Q: What does transition-state theory on PBEsol with r2SCAN+rVV10's prefactor give for a single Co adatom at a close-packed step of Ir(100) (remark: the same calculation in r2SCAN+rVV10 missed its lab check on barriers)?
A: The rate per path of descending the step by a hop (25 °C) is 1.9e-09 s⁻¹, the rate per path of descending the step by a hop (100 °C) is 3.8e-05 s⁻¹, the rate per path of descending the step by a hop (250 °C) is 3.0 s⁻¹ and the rate per path of descending the step by a hop (400 °C) is 1500 s⁻¹.

Task: estimate the DFT (PBEsol) result for perovskite BaZrO3 with 1 Zn and 2 Ta both substituting for Zr per 8 formula units (lowest arrangement found, stress-free, space group P4/m, pseudocubic axes a ≤ b ≤ c, single domain at 0 K and fixed strain) (remark: not checked against measurements).
Answer: permittivity between fields of ±1 MV/cm (along c) 64.1, polarization induced by 1 MV/cm (along c) 5.58 μC/cm² and energy density stored at 1 MV/cm (along c) 2.73 J/cm³

Task: estimate the transition-state theory with Eckart tunneling on PW6B95-D3(BJ)//ωB97X-D3(BJ) result for the gas-phase ligand exchange Mo((CH3)3CN)2Cl2 + AlH3 → MoH((CH3)3CN)2Cl + AlH2Cl (remark: not checked against measurements; in ωB97M-V at 300 °C it's limited by collisions, so only an upper bound; overstated, as the saddle lies below the reactants; the pair may be trapped as a complex).
Answer: log10 of the rate constant in cm³ molecule⁻¹ s⁻¹ (100 °C, high-pressure limit) -9.4, log10 of the rate constant in cm³ molecule⁻¹ s⁻¹ (200 °C, high-pressure limit) -9.3, log10 of the rate constant in cm³ molecule⁻¹ s⁻¹ (300 °C, high-pressure limit) -9.3 and log10 of the rate constant in cm³ molecule⁻¹ s⁻¹ (400 °C, high-pressure limit) -9.2

Q: What does DD-PBE0 give for F on O's site in amorphous In-Ga-Zn oxide (In:Ga:Zn = 1:4:1) (at an O site originally bonded to Ga at 1.81 Å, Ga at 1.93 Å, Ga at 1.94 Å, Fermi level at the conduction band minimum, against ½F2 and ½O2) (remark: a learned potential made the glass; not checked against measurements; one site in one model)?
A: The formation energy (charge +1) is 0.17 eV.

Task: estimate the G0W0@ωB97X-D3(BJ)//ωB97X-D3(BJ) result for gaseous Si(OH)(OEt) (name: ethoxo(hydroxo)silicon) (remark: not checked against measurements).
Answer: binding energy of occupied level 12 (counted from the highest, with levels of like energy grouped) 20.9 eV, binding energy of occupied level 13 (counted from the highest, with levels of like energy grouped) 24.3 eV and binding energy of occupied level 14 (counted from the highest, with levels of like energy grouped) 31.3 eV

Task: estimate the PW6B95-D3(BJ)//ωB97X-D3(BJ) result for the product complex of the gas-phase abstraction Ti(N(CH3)2)2Cl2 + NH2 → Ti(CH3NCH2)(N(CH3)2)Cl2 + NH3 (doublet) (remark: not checked against measurements).
Answer: enthalpy at 298 K relative to the separated reactants -169.4 kJ/mol

Task: estimate the ωB97X-D3(BJ) result for gaseous NbCl5(thf) (name: pentachloro(tetrahydrofuran)niobium).
Answer: shortest Nb-Cl distance (center to ligand) 2.246 Å, longest Nb-Cl distance (center to ligand) 2.321 Å, Nb-O distance 2.242 Å, smallest Cl-Nb-Cl angle 89 degrees, largest Cl-Nb-Cl angle 168 degrees and smallest Cl-Nb-O angle 83 degrees

Q: What does r2SCAN on HSE06 geometries give for Hf on Y's site next to interstitial H in cubic Y2O3 (Ia-3) (charge -1, spin 1/2, on the Y site with 6 O at a mean 2.28 Å, about C1 symmetry, nucleus: Y with 6 O at 2.23 to 2.45 Å, with the most spin) (remark: hardly checked against measurements for such a metal; the orbital term is left out, and may be large; the isotropic part lacks core polarization)?
A: The isotropic ⁸⁹Y hyperfine coupling a is -32.4 MHz and the axial ⁸⁹Y hyperfine coupling b (A∥ = a + 2b) is -3.96 MHz.